DFT results

[MACE-MPA-0 (machine-learned potential)] Nb2GaC in R3m: lowest ω_opt(Γ) (< 0 if imaginary) = 95.04 cm-1
[DFT-PBEsol] Sr2NiP in Amm2, no. 38: lowest ω_opt(Γ) (< 0 if imaginary) = 86.86 cm-1, electron-phonon coupling strength λ = 0.658, electronic mean free path at T = 300 K = 2.421 nm
[DFT (LDA)] InAl3P3Sb in Pmm2, no. 25: lowest ω_opt(Γ) (< 0 if imaginary) = 63.82 cm-1
[DFT (r2SCAN)] AgCuGa2O4 in P-6m2, no. 187, -2.4% biaxial strain in the (0001) plane: lowest ω_opt(Γ) (< 0 if imaginary) = 44.19 cm-1
[DFT (r2SCAN)] Ta4Mo3 in P6/mmm, no. 191: lowest ω_opt(Γ) (< 0 if imaginary) = 90.99 cm-1
[PET-OMat-S (machine-learned potential)] ZrNb3C2N2 in P4/mmm, no. 123: lowest ω_opt(Γ) (< 0 if imaginary) = -115.9 cm-1
[DFT (r2SCAN)] Ga4Al3As7 in R3m: lowest ω_opt(Γ) (< 0 if imaginary) = 38.15 cm-1, isotropic average of the lattice thermal conductivity tensor at 300 K = 34.12 W m-1 K-1, κL (⊥ c, 300 K) = 39.48 W m-1 K-1, lattice contribution to the c-axis thermal conductivity at 300 K = 23.40 W m-1 K-1, average lattice thermal conductivity of the isotopically pure crystal at 300 K = 34.61 W m-1 K-1
[DFT (r2SCAN)] RbScS2 in P63/mmc, no. 194: lowest ω_opt(Γ) (< 0 if imaginary) = 60.36 cm-1, isotropic average of the lattice thermal conductivity tensor at 300 K = 4.571 W m-1 K-1, κL (⊥ c, 300 K) = 5.218 W m-1 K-1, lattice contribution to the c-axis thermal conductivity at 300 K = 3.275 W m-1 K-1, average lattice thermal conductivity of the isotopically pure crystal at 300 K = 4.601 W m-1 K-1
[SevenNet-l3i5 (machine-learned potential)] MgCdPb2As4 in I-4, no. 82: lowest ω_opt(Γ) (< 0 if imaginary) = 43.92 cm-1
[PET-OMat-S (machine-learned potential)] Ag2GeTe3 in Imm2, no. 44: lowest ω_opt(Γ) (< 0 if imaginary) = 27.46 cm-1
[DFT-PBEsol] HfTiZnCu in P4mm: lowest ω_opt(Γ) (< 0 if imaginary) = 132.2 cm-1, phonon contribution to the basal-plane electrical resistivity at 300 K = 19.91 μΩ-cm, phonon-limited electrical resistivity ρc at 300 K = 43.55 μΩ-cm, electron-phonon coupling strength λ = 0.279, electronic mean free path at T = 300 K = 6.901 nm
[MACE-MPA-0 (machine-learned potential)] TiNbGe2Si2 in C2, no. 5: lowest ω_opt(Γ) (< 0 if imaginary) = 132.1 cm-1